DFT results

crystal  symmetry  theory  unscreened plasma frequency [eV]  rms band velocity at the Fermi level [×10⁵ m/s]  ρλ [×10⁻¹⁶ Ω m²]  plasma frequency along the direction where it is lowest [eV]  maximum plasma frequency [eV]  best-axis ρλ [×10⁻¹⁶ Ω m²]
CaSn2As2  R-3m, rhombohedral  r2SCAN+rVV10  0.96  3.78  215  0.80  1.03  194